{"compound": "hexagonal BN", "space_group": "P6_3/mmc, hexagonal", "system": "(0001) plane strained biaxially by +1%, remaining dimensions unchanged", "observed": "unstrained BN (hexagonal, P63/mmc): band gap 5.8 eV (298 K)", "method": "HSE06@PBE", "calculated band gap [eV]": 4.8}
{"compound": "cubic rubidium bromide RbBr", "space_group": "Fm-3m, cubic", "system": "constrained to the RbI lattice", "observed": "unstrained RbBr (NaCl structure, Fm-3m): band gap 7.2 eV", "method": "GW (G0W0@LDA)", "calculated direct gap Eg,dir [eV]": 6.357}
{"compound": "tetragonal hafnium zirconium titanium sulfide Hf2ZrTiS8", "space_group": "P-42m, tetragonal", "method": "DFT-PBE", "remark": "doubtful", "directional harmonic mean hole mass ⟨1/mh*⟩⁻¹ [m₀]": 0.849}
{"compound": "Ti2PdAu", "space_group": "Pmm2", "method": "DFT-PBEsol", "a [Å]": 2.758, "cell parameter along the b axis [Å]": 4.617, "lattice parameter c [Å]": 4.901, "calculated density [g/cm³]": 10.62, "average nearest-neighbor distance ⟨dNN⟩ [Å]": 2.757}